Rb2Co2NiS4 [Fmmm], (110) surface, 7.3 Å film
functional: vdW-DF2
remark: doubtful: it includes the strain energy of another functional's geometry
surface energy γ: 0.72 J/m²

TiRu2Si [Fm-3m], (110) surface, 18.9 Å film
functional: DFT (r2SCAN)
surface energy γ: 2.69 J/m²

Sr2CoTcO6(100) surface [I4/m, tetragonal], 5.5 Å thin film
functional: DFT-PBEsol
remark: not the ground state
surface energy γ: 0.86 J/m²

CoNi2Se4(001) surface [C2/m, monoclinic], 5.3 Å thin film
functional: DFT (r2SCAN)
surface energy γ: 0.72 J/m²